Simulation summary

| formula | case | functional | remark | harmonic wavenumber of the lowest mode in the band [cm-1] | harmonic frequency ω of the band's highest-frequency mode [cm-1] |
|---|---|---|---|---|---|
| otherwise H-passivated (110) surface of Si | band of the bend of SiH bonded to three Si (4 modes per cell) beside the reacting site before the step AsH3(g) → AsH2* + H* (at two bonded surface atoms (bare Ge and bare Ge)), slab model with a cell area of 1.3 nm² | r²SCAN+rVV10 | - | 618 | 635 |
| Q³ α-cristobalite SiO2(101) surface (4.9 SiOH nm⁻²) | band of the antisymmetric deformation of CH3 bonded to C (2 modes per cell) at the reacting site after the step O-MoCl4* + BEt3 → O-MoEtCl3* + BEt2Cl (earlier: MoCl5 binds at O-H and loses Cl as HCl), slab model with a cell area of 1.6 nm² | r²SCAN+rVV10 | such values missed their lab check in r2SCAN+rVV10; the product may have lower forms | 1462 | 1470 |
| β-Si3N4(0001) with 6.0 NH2 and 6.0 NH per nm² | band of the antisymmetric C-H stretch of CH3 bonded to C (2 modes per cell) at the reacting site after the step N-H* + Si(nPr)(OMe)3 → N-Si(nPr)(OMe)2* + MeOH, 1.5 nm² cell | r²SCAN+rVV10 | such values missed their lab check in r2SCAN+rVV10; the product may have lower forms | 3074 | 3082 |